Calculated properties

- the gas-phase reaction Si(CH3)3(N(CH3)2) + cyclo[OSiH2OSiH2OSiH2] → Si(CH3)3(OSiH2OSiH2OSiH2N(CH3)2), second reactant: a molecular model of a siloxane ring of three Si; surface modeled: silica: PBE0-D3(BJ)//ωB97X-D3(BJ) (remark: not checked against measurements) activation enthalpy at 298 K (from separated reactants, singlet path) 88.9 kJ/mol